Calculated properties

[r²SCAN] reduced-density amorphous InGaZnO4 (ρ = 4.75 g cm⁻³), H atom (neighbours Zn at 1.57 Å (which has 3 O); nearest O at 2.65 and 2.70 Å) with the most spin in its sphere at interstitial H (charge 0; as H on metal; nearest metals Zn at 1.6 Å, Ga at 3.5 Å, Ga at 4.1 Å, Ga at 4.2 Å and In at 4.4 Å) (remark: a learned potential made the glass; this form is never the stable one in HSE06): isotropic ¹H hyperfine coupling = 663 MHz, principal ¹H hyperfine value (smallest in size) = 660 MHz, principal ¹H hyperfine value (middle in size) = 662 MHz, principal ¹H hyperfine value (largest in size) = 666 MHz